Calculations on Ce₂O₂S (P3̄m1, no. 164) with r2SCAN+rVV10 (remark: the magnetic order is undecided) yield a maximum atomic magnetic moment μ_max of 0.89 μ_B and a magnetisation μ_0M of 0.00 T.

With r2SCAN+U, scaled to measurement, we obtain for beta-magnesium chloride (P3̄m1, no. 164) a Mn²⁺ emission energy (r2SCAN+U) of 1.91 eV.

Calculations on the (001) surface of Mn4Fe3CuAs4 (P-42m) (slab: large) with RPBE yield a ΔE_OH* (RPBE) of -0.32 eV, a ΔE_COOH* (RPBE) of -0.66 eV and a RPBE adsorption energy difference (OH minus COOH) of 0.34 eV.

With DFT-r2SCAN, we obtain for a neutral O vacancy (V_{O}) in Ba₂PdHfO₆ (Fm3̄m, no. 225) (oxygen-rich environment) a defect formation enthalpy ΔH_f of 2.67 eV.